Computed values

Q: What does r²SCAN give for an O atom (bonded to 3 Ga and 1 Zn; 2.94 Å from the defect) at interstitial H (charge +1; as a hydroxyl; nearest metals Ga at 2.4 Å, Zn at 2.5 Å, Zn at 2.5 Å, Ga at 2.6 Å and Ga at 2.8 Å) in amorphous oxide of Ga and Zn in the atomic ratio 5:1 (remark: not checked against measurements; a learned potential made the glass; without the cell's charged background, about 0.2 eV higher per unit of positive charge; with the core hole its sign may differ)?
A: The initial-state contribution to the O 1s binding energy shift from the average over O atoms in the defect-free film is 0.25 eV and the O 1s BE shift (initial state only, same atom, defective minus pristine) is 0.20 eV.

Q: What does r²SCAN give for an O atom (neighbours Ga at 1.83 Å (which has 4 O), In at 2.07 Å (6 O), In at 2.19 Å (5 O)) in a-InGaZnO (In:Ga:Zn = 2:3:1) (pristine, quenched model 6) (remark: not checked against measurements; a learned potential made the glass)?
A: The initial-state contribution to the O 1s binding energy shift from the average over O atoms in the defect-free film is 0.02 eV.